DFT results

Compound	Symmetry	System	Theory	Remark	Result
monoclinic Ga2O3	-	substitutional Hg on the Ga site (HgGa), ground-state configuration in each charge state	HSE06	not checked against measurements	relaxation volume (charge state +1, electron reservoir at the VBM) 9.5 Å3; V_rel (q = +1, EF = CBM) 16.9 Å3
Al3Ti	I4/mmm	one O atom captured by the Al monovacancy, energetically most favorable Al site, O adjacent to 2 Al and 2 Ti	r2SCAN	rough, from a coarse k-mesh	relaxation volume 1.7 Å3
AuAl2	Fm-3m	off-center N on Au's site	r2SCAN	-	defect relaxation volume (192-site supercell) -8.0 Å3; nearest defect atom–Al distance 1.95 Å; off-center displacement of the N defect atom 1.25 Å; QTAIM charge of the N defect atom -2.55 e
α-quartz SiO2	P3221	substitutional Al on the Si site (AlSi), ground-state configuration in each charge state	r2SCAN	not checked against measurements	relaxation volume (charge state -1, electron reservoir at the VBM) 9.3 Å3; V_rel (q = -1, EF = CBM) -5.6 Å3; linear strain dependence of the formation energy under in-plane biaxial tension on (001), defect charge -1, Fermi level pinned at the valence band edge -46 meV/%; strain derivative of the defect formation energy for uniaxial stress along [100] (tensile strain positive), charge state -1, EF at the VBM, minimum over defect orientations -27 meV/%; max ∂E_form/∂ε for [100] uniaxial stress, tension positive, maximum taken over orientations, charge state q = -1, εF = VBM -3 meV/%
Ir	Fm-3m	interstitial He, another low site, He next to 3 Ir, 1.62 Å from the nearest ideal Ir site	r2SCAN	rough, from a coarse k-mesh	relaxation volume 7.5 Å3
AlTi	P4/mmm	O interstitial migration, at the top of the highest barrier on the 3D diffusion pathway, 2 Al and 2 Ti neighboring O	r2SCAN	run without spin, though r2SCAN would give the crystal moments; rough, from a coarse k-mesh	relaxation volume 9.9 Å3
diamond cubic Si	Fd-3m	Ni on Si's site, in its lowest form at each charge	r2SCAN	the spin is unsure	relaxation volume (charge state -1, electron reservoir at the VBM) -7.9 Å3; V_rel (q = -1, EF = CBM) -5.1 Å3; biaxial strain coefficient of the defect formation energy ((001) plane, tensile positive), lowest value over all orientations, charge state -1, Fermi energy at the valence-band edge -53 meV/%; maximum dE_f/dε over defect orientations for biaxial tensile strain in the (001) plane, q = -1, EF at the VBM 117 meV/%; strain derivative of the defect formation energy for uniaxial stress along [110] (tensile strain positive), charge state -1, EF at the VBM, minimum over defect orientations -67 meV/%; max ∂E_form/∂ε for [110] uniaxial stress, tension positive, maximum taken over orientations, charge state q = -1, εF = VBM 55 meV/%
C54 TiSi2	-	substitutional S on the Ti site (STi)	RPBE	not checked against measurements	relaxation volume 9.0 Å3; strain derivative of the formation energy under tensile biaxial strain in the (001) plane -115 meV/%; strain derivative of the defect formation energy under uniaxial tension along [100] -37 meV/%
zinc-blende SiGe	-	Au at an interstitial site (Au(i)), ordered alloy, at the energy minimum of the migration path	HSE06	a rival form or path lies close; not checked against measurements	relaxation volume (charge state +1, electron reservoir at the VBM) 20.3 Å3; V_rel (q = +1, EF = CBM) 17.5 Å3
HfAl3	I4/mmm	substitutional C on the Al site (CAl), Al on 2b sites, Al3Ti prototype (D0_22)	r2SCAN	-	defect relaxation volume (256-site supercell) -7.9 Å3; nearest defect atom–Hf distance 2.34 Å; QTAIM charge of the C defect atom -1.62 e
bixbyite In2O3	-	substitutional N on the O site (NO), ground-state configuration in each charge state	DD-r2SCAN	not checked against measurements	relaxation volume (charge state -1, electron reservoir at the VBM) 3.3 Å3; V_rel (q = -1, EF = CBM) -2.4 Å3; biaxial strain coefficient of the defect formation energy ((001) plane, tensile positive), lowest value over all orientations, charge state -1, Fermi energy at the valence-band edge -40 meV/%; maximum dE_f/dε over defect orientations for biaxial tensile strain in the (001) plane, q = -1, EF at the VBM -35 meV/%; strain derivative of the defect formation energy for uniaxial stress along [110] (tensile strain positive), charge state -1, EF at the VBM, minimum over defect orientations -17 meV/%; max ∂E_form/∂ε for [110] uniaxial stress, tension positive, maximum taken over orientations, charge state q = -1, εF = VBM -10 meV/%
4H-SiC	-	carbon divacancy (VC–VC), ground-state configuration in each charge state	r2SCAN	not checked against measurements	relaxation volume (charge state +1, electron reservoir at the VBM) -2.4 Å3; V_rel (q = +1, EF = CBM) -2.0 Å3; linear strain dependence of the formation energy under in-plane biaxial tension on (001), defect charge +1, Fermi level pinned at the valence band edge 243 meV/%; strain derivative of the defect formation energy for uniaxial stress along [100] (tensile strain positive), charge state +1, EF at the VBM, minimum over defect orientations -30 meV/%; max ∂E_form/∂ε for [100] uniaxial stress, tension positive, maximum taken over orientations, charge state q = +1, εF = VBM 161 meV/%
B2 NiAl	Pm-3m	Si on Al's site	r2SCAN	not checked against measurements	relaxation volume -2.1 Å3; strain derivative of the formation energy under tensile biaxial strain in the (001) plane 17 meV/%; strain derivative of the defect formation energy under uniaxial tension along [100] 5 meV/%
m-ZrO2	-	substitutional Co on the Zr site (CoZr), ground-state configuration in each charge state	HSE06	not checked against measurements	relaxation volume (charge state -1, electron reservoir at the VBM) -2.7 Å3; V_rel (q = -1, EF = CBM) -2.1 Å3
o-HfO2	Pca21	substitutional Al on the Hf site (AlHf), ground-state configuration in each charge state	r2SCAN	not checked against measurements	relaxation volume (charge state -1, electron reservoir at the VBM) -2.1 Å3; V_rel (q = -1, EF = CBM) -3.9 Å3; linear strain dependence of the formation energy under in-plane biaxial tension on (001), defect charge -1, Fermi level pinned at the valence band edge 43 meV/%; ∂E_form/∂ε for [100] uniaxial loading with free lateral relaxation, tensile strain positive, charge -1, Fermi energy at the VBM -2 meV/%
zircon-type ZrSiO4	-	oxygen–silicon divacancy (VO–VSi), ground-state configuration in each charge state	r2SCAN	not checked against measurements	relaxation volume (charge state -2, electron reservoir at the VBM) 6.1 Å3; V_rel (q = -2, EF = CBM) -2.8 Å3; linear strain dependence of the formation energy under in-plane biaxial tension on (001), defect charge -2, Fermi level pinned at the valence band edge -89 meV/%; strain derivative of the defect formation energy for uniaxial stress along [100] (tensile strain positive), charge state -2, EF at the VBM, minimum over defect orientations -81 meV/%; max ∂E_form/∂ε for [100] uniaxial stress, tension positive, maximum taken over orientations, charge state q = -2, εF = VBM -4 meV/%
beta-Si3N4	P63/m	substitutional C on the N site paired with substitutional O on the N site (CN–ON), ground-state configuration in each charge state	r2SCAN	the pair may not be bound; not checked against measurements	relaxation volume (charge state +1, electron reservoir at the VBM) 2.6 Å3; V_rel (q = +1, EF = CBM) 4.9 Å3
rock-salt TaC	-	substitutional Sn on the Ta site (SnTa)	PBEsol	not checked against measurements	relaxation volume 4.2 Å3; strain derivative of the formation energy under tensile biaxial strain in the (001) plane -150 meV/%; strain derivative of the defect formation energy under uniaxial tension along [100] -65 meV/%
theta-TaN	P-6m2	H at an interstitial site (H(i)), at the global minimum of its migration energy profile	PBEsol	not checked against measurements	relaxation volume 2.4 Å3
Al3Ni5	Cmmm	vacancy on the Ni sublattice (VNi), the 4e Ni site, with the a axis shorter than b	r2SCAN	-	defect relaxation volume (192-site supercell) -2.6 Å3; separation between the vacancy center and the closest aluminum atom 2.36 Å
δ-TiN	-	substitutional Al on the Ti site (AlTi)	PBEsol	not checked against measurements	relaxation volume -1.6 Å3; strain derivative of the formation energy under tensile biaxial strain in the (001) plane 47 meV/%; strain derivative of the defect formation energy under uniaxial tension along [100] 19 meV/%
wurtzite GaN	P63mc	substitutional Zn on the Ga site paired with a vacancy on the Ga sublattice (ZnGa–VGa), at the global minimum of its migration energy profile	HSE06	the pair may not be bound; a rival form or path lies close; not checked against measurements	relaxation volume (charge state -4, electron reservoir at the VBM) 8.7 Å3; V_rel (q = -4, EF = CBM) -15.7 Å3
ZnGaInO4	P2/m	substitutional F on the O site paired with F at an interstitial site (F(O)–F(i)), ordered cation sublattice, most stable configuration taken separately for each charge state	DD-r2SCAN	not checked against measurements	relaxation volume (charge state +2, electron reservoir at the VBM) 16.1 Å3; V_rel (q = +2, EF = CBM) 23.5 Å3
wurtzite AlN	P63mc	substitutional Sn on the Al site (SnAl), ground-state configuration in each charge state	HSE06	not checked against measurements	relaxation volume (charge state +1, electron reservoir at the VBM) 7.6 Å3; V_rel (q = +1, EF = CBM) 14.6 Å3; linear strain dependence of the formation energy under in-plane biaxial tension on (001), defect charge +1, Fermi level pinned at the valence band edge -40 meV/%; ∂E_form/∂ε for [100] uniaxial loading with free lateral relaxation, tensile strain positive, charge +1, Fermi energy at the VBM -14 meV/%
YAl3	P63/mmc	Y_Al–Al_i complex, energetically most favorable configuration among those sampled	r2SCAN	-	defect relaxation volume (96-site supercell) 39.4 Å3
zinc-blende InP	F-43m	substitutional Sn on the In site paired with a vacancy on the In sublattice (SnIn–VIn), at the global minimum of its migration energy profile	r2SCAN	this method missed its lab check	relaxation volume (charge state -2, electron reservoir at the VBM) -21.8 Å3; V_rel (q = -2, EF = CBM) -49.2 Å3
Ta2N	P-31m	Cl interstitial migration, at rest Cl takes a site of N and pushes that atom out, at the highest saddle for diffusion within the (001) plane, Cl next to 6 Ta and 4 N	r2SCAN	rough, from a coarse k-mesh	relaxation volume 15.2 Å3
zinc-blende GaP	F-43m	N on P's site next to a vacancy of P, in its lowest form at each charge	DD-r2SCAN	not checked against measurements	relaxation volume (charge state +3, electron reservoir at the VBM) -0.9 Å3; V_rel (q = +3, EF = CBM) -9.5 Å3; biaxial strain coefficient of the defect formation energy ((001) plane, tensile positive), lowest value over all orientations, charge state +3, Fermi energy at the valence-band edge -41 meV/%; maximum dE_f/dε over defect orientations for biaxial tensile strain in the (001) plane, q = +3, EF at the VBM 29 meV/%; strain derivative of the defect formation energy for uniaxial stress along [110] (tensile strain positive), charge state +3, EF at the VBM, minimum over defect orientations -45 meV/%; max ∂E_form/∂ε for [110] uniaxial stress, tension positive, maximum taken over orientations, charge state q = +3, εF = VBM 18 meV/%
rutile GeO2	P42/mnm	germanium–oxygen divacancy (VGe–VO), ground-state configuration in each charge state	r2SCAN	not checked against measurements	relaxation volume (charge state -1, electron reservoir at the VBM) 4.2 Å3; V_rel (q = -1, EF = CBM) -4.1 Å3
AuAl	P21/m	Au vacancy, the 2e Au site whose nearest neighbor is Al at 2.61 Å, cell with β = 92°	r2SCAN	-	defect relaxation volume (240-site supercell) -7.8 Å3; separation between the vacancy center and the closest aluminum atom 2.43 Å
rhombohedral AlLaO3	-	H at an interstitial site (H(i)), at the global minimum of its migration energy profile	PBEsol	rough, as the host's stress is far from linear; a rival form or path lies close; not checked against measurements	relaxation volume (charge state -1, electron reservoir at the VBM) 5.7 Å3; V_rel (q = -1, EF = CBM) 6.9 Å3
alpha-Ti	P63/mmc	Zr–vacancy pair (ZrTi–VTi), at the global minimum of its migration energy profile	r2SCAN	a rival form or path lies close; the same calculation in PBEsol missed its lab check	relaxation volume -1.3 Å3